First-principles data

Calculations on O substituting for N (site 2 of 6) in GaAl5N6 [Cm] (1 in 18) with r2SCAN+D3(BJ)-ATM (remark: doubtful: it includes the strain energy of another functional's geometry) yield a ΔE_sub of 0.0 eV. With PBE, we obtain for Sn substituting for Al (site 7 of 7) in Al13Os4 [P-1] (1 in 26) a ΔE_sub of 1.8 eV. Calculations on Bi substituting for Ti in TiMoN2 [P-6m2] (1 in 9) with PBEsol yield a ΔE_sub of 7.2 eV. Calculations on the S_Te defect in ordered In0.75Ga0.25Te0.25Se0.75 [P3m1, #156] (1 out of 4) with PBE+D4 (remark: doubtful: it includes the strain energy of another functional's geometry) yield a ΔE_sub of -0.9 eV.